First-principles data

Calculations on the (100) face of intermetallic Ca2Au2Zn (P4/mbm, tetragonal) (7.3 Å film) with DFT-PBEsol yield a surface energy of 0.8 J/m2.

With r²SCAN+SOC, we obtain for the (110) surface of Ti4CuGa5 (P4/m) (13.1 Å film) (remark: doubtful: it includes the strain energy of another functional's geometry) a surface energy of 2.1 J/m2.

With PET-OMat-S (machine-learned potential), we obtain for the (11-20) surface of Sc4IrCu2In (R-3m) (7.0 Å film) a surface energy of 1.2 J/m2.

With DFT-r2SCAN, we obtain for the (10-10) face of intermetallic Mg5In (R32, rhombohedral) (7.9 Å film) a surface energy of 0.7 J/m2.